Simulation summary

Crystal & System & Theory & Remark & Result \\
\hline
amorphous HfO2 with 6.7 OH per nm² & reaction Hf(NMe2)4 → HfC8H24N4(H)* (in which the surface's O-H bond parts, with what it took from the surface in brackets; Hf(NMe2)4 = tetrakis(dimethylamido)hafnium) at a full inhibitor layer of 1,2-ethanedithiol (bound by ethanedithiol + OH* → C2H5S2* + H2O; 3.3 per nm²), less one molecule per cell,, 1.19 nm² cell & optB88-vdW//r²SCAN+rVV10 & not checked against measurements; one patch of a glass that a learned potential made & reaction energy (from the separated reactants to the adsorbed products) -2.03 eV \\
bare W(110) surface & reaction [C2H5O]* + MoF6 → F* + [C2H5O]MoF5* at a full inhibitor layer of ethanol (bound by EtOH → C2H5O* + ½ H2; 6.7 per nm²), less one molecule per cell,, slab cell with a surface area of 1.48 nm² & optB88-vdW//r²SCAN+rVV10 & not checked against measurements; other bonds change too; the reference layer relaxed to a lower form & reaction energy (from the separated reactants to the adsorbed products) -2.51 eV; reaction energy (from the separated reactants to the separated products) -0.37 eV \\
disordered RuO2 layer on Ru(0001), with 3.8 OH per nm² (a model of ruthenium's native oxide) & reaction Ru(tmm)(CO)3 → Ru(tmm)(CO)2* + CO (Ru(tmm)(CO)3 = tricarbonyl(trimethylenemethane)ruthenium) at a full inhibitor layer of 3-hexyne (bound by hexyne → C6H10*; 0.6 per nm²), 1.57 nm² cell & rev-vdW-DF2//r²SCAN+rVV10 & not checked against measurements; its electronic state is in doubt; one patch of a glass that a learned potential made & reaction energy (from the separated reactants to the separated products) 0.52 eV \\
O-terminated TiN(111) with 1 ML O on the sites of the next N layer and H on 1/3 of the O atoms & reaction O-H* + Ru(PhEt)(Et-chd) → O-Ru(PhEt)(Et-chd·H)* (Ru(PhEt)(Et-chd) = (1-ethyl-1,4-cyclohexadiene)(ethylbenzene)ruthenium), slab cell with a surface area of 0.93 nm² & optB88-vdW//r²SCAN+rVV10 & not checked against measurements & reaction energy (from the separated reactants to the adsorbed products) -0.87 eV \\
amorphous SiO$_2$ with 4.1×10¹⁴ OH/cm² & reaction Mo(MeCp)(CO)2(NO) → Mo(MeCp)(CO)(NO)* + CO (Mo(MeCp)(CO)2(NO) = dicarbonyl(methylcyclopentadienyl)(nitrosyl)molybdenum) at a full inhibitor layer of (dimethylamino)trimethylsilane (bound by SiMe3(NMe2) + H* → SiC3H9* + C2H7N; 2.8 per nm²), less one molecule per cell,, slab cell with a surface area of 1.45 nm² & rev-vdW-DF2//r²SCAN+rVV10 & not checked against measurements; one patch of a glass that a learned potential made; the slab has a lower form & reaction energy (from the separated reactants to the adsorbed products) 1.11 eV; reaction energy (from the separated reactants to the separated products) 1.27 eV \\
bare Pt(111) & reaction Ru(tmm)(CO)3 → Ru(tmm)(CO)2* + CO* (Ru(tmm)(CO)3 = tricarbonyl(trimethylenemethane)ruthenium) at a full inhibitor layer of 3-hexyne (bound by hexyne → C6H9* + ½ H2; 3.0 per nm²), 1.67 nm² cell & r²SCAN+rVV10 & not checked against measurements; a surface atom is drawn up, over an unknown barrier; the inhibitors move aside, over an unknown barrier & reaction energy (from the separated reactants to the adsorbed products) 1.07 eV \\
bare Cu(111) surface & reaction Al(iBu)3 → Al(iBu)2* + iBu* (Al(iBu)3 = triisobutylaluminium), slab cell with a surface area of 1.48 nm² & optB88-vdW//r²SCAN+rVV10 & not checked against measurements & reaction energy (from the separated reactants to the adsorbed products) -1.46 eV \\
bare Ru(0001) surface & reaction HfCp2Me2 → C12H15Hf* + H* (by C-H scission; HfCp2Me2 = bis(cyclopentadienyl)dimethylhafnium) at a full inhibitor layer of trimethoxy(propyl)silane (bound by Si(nPr)(OMe)3 → SiC6H15O3* + ½ H2; 1.9 per nm²), slab cell with a surface area of 1.57 nm² & rev-vdW-DF2//r²SCAN+rVV10 & not checked against measurements; the inhibitors move aside, over an unknown barrier & reaction energy (from the separated reactants to the adsorbed products) 0.11 eV \\
amorphous MoO$_3$ with an OH density of 4.1 nm⁻², as a model of native Mo oxide & reaction O-[C4H12NSi]* + Ru(EtCp)2 → O-Ru(EtCp)* + [C4H12NSi]EtCp (Ru(EtCp)2 = bis(ethylcyclopentadienyl)ruthenium) at a full inhibitor layer of bis(dimethylamino)dimethylsilane (bound by SiMe2(NMe2)2 + H* → SiC4H12N* + C2H7N; 2.0 per nm²), less one molecule per cell,, slab cell with a surface area of 1.46 nm² & rev-vdW-DF2//r²SCAN+rVV10 & not checked against measurements; one patch of a glass that a learned potential made & reaction energy (from the separated reactants to the adsorbed products) 1.64 eV; reaction energy (from the separated reactants to the separated products) 2.69 eV \\